Calculated properties

Calculations on a C atom (bonded to 2 H and C, and to 3 Mo of the surface) of intact adsorbed (2,4-dimethylpentadienyl)(ethylcyclopentadienyl)ruthenium on adsorbate-free Mo(110) (coverage 0.89 per nm²) with RPBE ΔSCF on r2SCAN+rVV10 geometries (remark: not checked against measurements; partly dissociated, with a bond stretched by over 18%) yield a core-level C 1s binding-energy shift (relative to C bonded to 2 H, C and Ru in gaseous Ru(EtCp)(dmpd), after adding the adsorbate-free surface's work function) of -0.14 eV.
With ωB97X-D3(BJ), we obtain for gaseous PtHMe3 (name: hydridotrimethylplatinum) a Pt-H distance (center to ligand) of 1.639 Å, a shortest Pt-C distance (center to ligand) of 1.992 Å, a longest Pt-C distance (center to ligand) of 2.109 Å, a smallest C-Pt-C angle of 95 degrees, a largest C-Pt-C angle of 98 degrees and a smallest C-Pt-H angle of 87 degrees.
With PBE0-D3(BJ)//ωB97X-D3(BJ), we obtain for the gas-phase dissociative ionization e⁻ + SnCl4(NCMe) → SnCl4⁺ + MeCN + 2 e⁻ (NCMe: acetonitrile) (remark: not checked against measurements) a thermochemical threshold energy at 0 K of 11.36 eV.
With r2SCAN+rVV10, we obtain for layered hexagonal (held flat) Zn0.67Mg0.33O with Sr on 8.33% of the cation sites (stress-free, one quasi-random Zn28Mg16Sr4O48 cell) (remark: not checked against measurements) an energy relative to the wurtzite phase of 65.1 meV per formula unit.
With LAK on r2SCAN geometries, we obtain for a Zn atom (bonded to 4 O; 3.29 Å from the defect) at an O vacancy holding two H (charge 0; as two H on metals; the missing O was bonded to 2 In and 2 Zn; nearest metals Zn at 2.1 Å, Zn at 2.2 Å, In at 2.2 Å, In at 2.5 Å and Zn at 3.5 Å) in amorphous In-Ga-Zn-O (In:Ga:Zn = 1:1:2) (remark: such values missed their lab check; a learned potential made the glass; the sign means little, as η is near 1) a quadrupole coupling C_Q of ⁶⁷Zn of -31.5 MHz.
Calculations on a 5-monolayer-thick WSe$_{2}$ film stacked AbA/BcB/AbA/BaB/AcA from bottom to top (sites lettered from the bottom, anions in capitals) with rev-vdW-DF2 (remark: not checked against measurements) yield a spacing between the facing atomic planes of layers 1 and 2 (from the bottom) of 3.185 Å, a spacing between the facing atomic planes of layers 2 and 3 (from the bottom) of 3.186 Å, a spacing between the facing atomic planes of layers 3 and 4 (from the bottom) of 3.179 Å and a spacing between the facing atomic planes of layers 4 and 5 (from the bottom) of 3.186 Å.
Calculations on Zn on Si's site in α-quartz SiO2 in P3221 with r2SCAN with HSE06 band edges + a polaron self-interaction correction (remark: an unsure finite-size correction; may be too deep; the host's gap may be too narrow; the carriers probably lie mostly on the host's atoms) yield a transition level above valence band (-1/-2) of 4.43 eV and a transition level below conduction band (-1/-2) of 3.37 eV.
With PBEsol, we obtain for anatase TiO2 with 2 La for Ti and 1 O vacancy in 24 formula units (lowest arrangement found, stress-free, space group Pmm2, the ideal anatase cell's axes a ≤ b) (remark: not checked against measurements; the anatase cell is partly reconstructed; an anion lies between two sites, so this means little; the cell is polar, so this may be a frozen ferroelectric's response; includes local shifts around the defects) an ionic polarization from formal charges of 25.2 μC/cm².
With r2SCAN+rVV10, we obtain for a polar Pca2_1 Hf$_{0.5}$Zr$_{0.5}$O$_{2}$(001) slab between the (110) faces of two tungsten electrodes shorted together (8 cation planes thick, ordered alloy, at +1% biaxial strain, bcc W strained to fit the film, abrupt single-domain model, polarization counted from cubic fluorite) (remark: not checked against measurements) a lower principal strain of the electrode to fit the film (positive if tensile) of 1.3 % and a higher principal strain of the electrode to fit the film (positive if tensile) of 3.2 %.
Calculations on an O atom (bonded to 2 In and 1 Ga; 3.67 Å from the defect) at an O vacancy holding one H (charge +1; as H on metal; the missing O was bonded to 1 Ga and 2 Zn; nearest metals Ga at 1.6 Å, Zn at 2.0 Å, Zn at 2.1 Å, Zn at 3.4 Å and Ga at 3.6 Å) in low-density a-InGaZnO$_{4}$ (ρ = 5.24 g/cm³) with r2SCAN (remark: such values missed their lab check; a learned potential made the glass) yield a quadrupole coupling C_Q of ¹⁷O of 4.03 MHz and a field-gradient asymmetry η of 0.85.
With transition-state theory on optB88-vdW//r2SCAN+rVV10, we obtain for the reaction C5H13O2Si* → C3H7* + C2H6O2Si* at a full inhibitor layer of trimethoxy(propyl)silane (bound by Si(nPr)(OMe)3 → SiC5H13O2* + CH2O* + ½ H2; 2.0 per nm²) on clean tungsten (110) surface (1.48 nm² cell) (remark: r2SCAN+rVV10 missed its lab check on layers' densities and losses; an unconfirmed saddle; the product can fall back, so it assumes a further step that takes 1 s; the products may lie far above their lowest places; with estimated vibrations) a log10 of the net rate per site in s⁻¹, ignoring competing reactions (150 °C) of -13.4, a log10 of the net rate per site in s⁻¹, ignoring competing reactions (250 °C) of -10.9, a log10 of the net rate per site in s⁻¹, ignoring competing reactions (350 °C) of -9.1 and a log10 of the net rate per site in s⁻¹, ignoring competing reactions (450 °C) of -7.9.
With rev-vdW-DF2, we obtain for Ni(PF3) adsorbed on Ni-terminated δ-Ni2Si(100) (axes b < a < c) (remark: this method missed its lab check) a formation energy (against Ni(s), HF(g), PH3(g) and H2(g)) of -2.98 eV.
Calculations on the cleavage of the Ge–Si bond by aqueous OH⁻ in the GeHF$_{2}$-SiH$_{3}$ cluster model of SiGe (3 further explicit waters, etchant at 1 mol/L, associative path) with LC-ωPBE-D3(BJ)/SMD//B3LYP-D4 (remark: this method missed its lab check) yield a Gibbs energy of the reactant complex relative to the separated reactants (25 °C) of 35.6 kJ/mol, a Gibbs energy of the first intermediate relative to the separated reactants (adduct, 25 °C) of -45.3 kJ/mol, a Gibbs energy of the second intermediate relative to the separated reactants (with the bond broken and a new group on the center, 25 °C) of 93.4 kJ/mol and a Gibbs energy of the product complex relative to the separated reactants (25 °C) of -73.5 kJ/mol.
With r2SCAN+rVV10, we obtain for an O atom (in C4O4W; bonded to C; one of 2 alike) of the adsorbed product of the step W(CO)5* → W(CO)4* + CO* (earlier: W(CO)6 dissociates at its bond to CO) on adsorbate-free Ru(0001) (coverage 0.99 per nm²) (remark: the product may have lower forms) a bond length O-C of 1.14 Å and a height above the adsorbate-free surface's top heavy atom of 4.8 Å.
With harmonic transition-state theory on RPBE//rev-vdW-DF2, we obtain for the reaction CH3CHCHC* → CH3CCHC* + H* on Rh(111) a log10 of the forward rate constant in s⁻¹ (200 °C) of 7.2, a log10 of the forward rate constant in s⁻¹ (300 °C) of 8.3, a log10 of the forward rate constant in s⁻¹ (400 °C) of 9.1 and a log10 of the backward rate constant in s⁻¹ (300 °C, per site at unit coverages) of 8.1.
With r2SCAN+rVV10, we obtain for Pt monovacancy in a freestanding 1T-phase PtS$_{2}$ monolayer (remark: an unsure charge correction; such values missed their lab check) a transition level above valence band (-1/-2) of 2.63 eV, a transition level below conduction band (-1/-2) of -0.57 eV and a transition level relative to the vacuum level (-1/-2) of -4.05 eV.
With r2SCAN+rVV10, we obtain for the reaction CH2* → CH* + H* (decomposition of an adsorbed fragment; the group's H moves to a surface Si atom that is two bonds from its site) bridging the two atoms of one dimer (Si and Si) on Si(001)-(2×1), bare except at the reaction site (2.36 nm² cell) (remark: not checked against measurements) a reaction energy of 0.60 eV.
Calculations on interstitial O in amorphous In-Ga-Zn oxide (In:Ga:Zn = 2:1:3) (charge -1, with O bonded to Zn at 1.89 Å, Ga at 2.22 Å, In at 2.28 Å) with r2SCAN (remark: a learned potential made the glass) yield a Bader charge of that O of -0.94 e.
Calculations on gaseous TiCl4(PMe3)⁺ (doublet, cation of: tetrachloro(trimethylphosphine)titanium) with ωB97X-D3(BJ) yield a highest Hirshfeld spin population on one Cl atom of 0.05 and a Hirshfeld spin population on the trimethylphosphine ligand of 0.84.
Calculations on the gas-phase reaction Al(NHMe)3 → Al(NHMe)2 + NHMe with ωB97M(2)//PBE0-D3(BJ) (remark: not checked against measurements) yield a bond dissociation enthalpy at 298 K of 412.4 kJ/mol.
With scalar-relativistic r2SCAN, we obtain for a pair of neutral K and Sn atoms in vacuum (lowest electronic state found, positive if the Sn end is positive) a dipole moment (2 Å apart) of -6.80 D, a dipole moment (2.2 Å apart) of -5.10 D, a dipole moment (2.4 Å apart) of -6.59 D, a dipole moment (2.6 Å apart) of -7.55 D and a dipole moment (2.8 Å apart) of -8.29 D.
Calculations on NiSi$_{2}$P$_{3}$ in Imm2 (r2SCAN structure, axes a < c < b) with HSE06 yield a mean Fermi velocity of 6.28 ×10⁵ m/s.
With HSE06, we obtain for a Ga vacancy next to a substitutional Sc impurity at the Ga site in gallium nitride GaN (net spin 1 μB at charge -2 and 0 μB at charge -3) (remark: such energies were too low in their lab check) a vertical emission energy if radiative (electron capture at charge -2) of 0.40 eV, a vertical photoionization energy (electron release from charge -3) of 1.61 eV, a vertical emission energy if radiative (hole capture at charge -3) of 1.60 eV and a vertical photoionization energy (hole release from charge -2) of 2.81 eV.
Calculations on a substitutional Cu impurity at the In site in bixbyite In$_{2}$O$_{3}$ (charge -1, spin 1/2, on the In site with 6 O at a mean 2.19 Å, about C2 symmetry, nucleus: In with 6 O at 2.13 to 2.27 Å, 3.41 Å from the atom with the most spin, mean of 2 alike) with r2SCAN on HSE06 geometries yield a quadrupole coupling eQVzz/h of ¹¹⁵In of 146 MHz and a net spin on the atom (in its Voronoi cell) of 0.000 electrons.
Calculations on Ag on Ti's site in amorphous Ti47N33O20 (mean over sites) with PBEsol on r2SCAN geometries (remark: not checked against measurements; a learned potential made the glass) yield a substitution energy (against bulk Ag and bulk Ti) of 4.79 eV.
With ωB97X-D3(BJ), we obtain for the gas-phase silylation SiH2Cl2 + SiH2Cl2 → SiHCl2SiHCl2 + H2 a H-Si distance (reacting bond in the reactant) of 1.47 Å, a H-Si Mayer bond order (reacting bond in the reactant) of 0.94 and a Hirshfeld charge on the Si in the reactant of 0.35 e.
With RPBE at r2SCAN's lattice, we obtain for H at an interstitial site next to a substitutional C impurity at the O site in alpha-Al$_{2}$O$_{3}$ (charge -1, C1 symmetry, local vibrational mode: the highest of 4, mainly a stretch of C-H) a harmonic wavenumber of 3136 cm-1.
With r2SCAN+rVV10, we obtain for the reaction O-H* + Hf(NMe2)4 → O-Hf(NMe2)3* + HNMe2 (Hf(NMe2)4 = tetrakis(dimethylamido)hafnium) at a full inhibitor layer of bis(dimethylamino)dimethylsilane (bound by SiMe2(NMe2)2 + H* → SiC4H12N* + C2H7N; 2.0 per nm²) on β-Si$_{3}$N$_{4}$(0001) with 6.0 × 10¹⁴ cm⁻² OH and 6.0 × 10¹⁴ cm⁻² NH (1.50 nm² cell) (remark: not checked against measurements; the separated products may be too high; the slab has a lower form) a reaction energy (from the separated reactants to the separated products) of 0.81 eV.
Calculations on gaseous Y(iPr-fmd) (name: (N,N'-diisopropylformamidinato)yttrium) with binary-encounter-Bethe (BEB) theory on Hartree-Fock orbitals with an ωB97M-V threshold (remark: not checked against measurements; Hartree-Fock's electronic state may differ from DFT's) yield an electron-impact ionization rate coefficient (Maxwellian electrons, kT = 2 eV) of 7.7e-15 m³/s, an electron-impact ionization rate coefficient (Maxwellian electrons, kT = 3 eV) of 2.5e-14 m³/s, an electron-impact ionization rate coefficient (Maxwellian electrons, kT = 5 eV) of 7.8e-14 m³/s and an electron-impact ionization rate coefficient (Maxwellian electrons, kT = 10 eV) of 2.5e-13 m³/s.
Calculations on interstitial O next to a substitutional Hf impurity at the Zr site in monoclinic ZrO$_{2}$ in P2$_{1}$/c (charge +2, C1 symmetry) with HSE06 at r2SCAN's lattice yield a mean distance from O to 2 O neighbours (for the defect's O) of 1.432 Å.
With RPBE//r2SCAN+rVV10, we obtain for the reaction Ge2H6(g) → GeH3* + GeH3* (dissociative adsorption; the two halves go to facing atoms of two dimer rows) at whichever two nearby dimer atoms give the lowest path (bare Ge and bare Ge) on clean Si(001)-2×1 whose outermost atomic layer is Ge (2.36 nm² cell) (remark: r2SCAN+rVV10 missed its lab check on barriers) an activation barrier (from the adsorbed state) of 0.84 eV, a transition-state energy (relative to the separated reactants) of 0.99 eV, a reverse barrier of 1.54 eV and an overall barrier (largest rise from any state to a later one) of 0.99 eV.
Calculations on interstitial H inside the layer in free-standing monolayer InSe with rev-vdW-DF2 (remark: one charge is never the lowest in HSE06 (negative U); such values missed their lab check) yield a transition level above valence band (+1/0) of 1.32 eV, a transition level below conduction band (+1/0) of 0.14 eV, a transition level relative to the vacuum level (+1/0) of -4.84 eV, a transition level above valence band (0/-1) of 1.00 eV, a transition level below conduction band (0/-1) of 0.46 eV and a transition level relative to the vacuum level (0/-1) of -5.16 eV.